DFT results

## β-Si$_3$N$_4$(0001) with mixed NH$_2$ (6.0 per nm²) and NH (6.0 per nm²) termination, reaction N-H* + N-HfCl3* → (N)2HfCl2* + HCl (later ligand exchange; following N-H* + HfCl4 → N-HfCl3* + HCl; the grafted Hf is bonded to one N and three NH2 of the surface), A = 1.50 nm² per surface cell
r2SCAN+rVV10 results
ZPVE correction to the activation barrier: -0.16 eV
zero-point vibrational energy (ZPVE) correction to the reaction energy for forming the separated products: -0.19 eV

## Si(001)-(2×1)-H surface with SB steps (unrebonded), reaction SiCl4(g) + H* → SiCl3* + HCl(g) (exchange with a surface group; the two bonds swap partners) at a surface Si atom at a step's edge, A = 4.73 nm² per surface cell
r2SCAN+rVV10 results
zero-point vibrational energy (ZPVE) correction to the barrier height, measured from the adsorbed state: -0.09 eV
difference in zero-point energy between the transition state and the separated reactants: -0.07 eV
zero-point correction to E$_{ads}$ before reaction: 0.01 eV
ZPE contribution to the overall reaction energy, with reactants and products both at infinite separation: -0.04 eV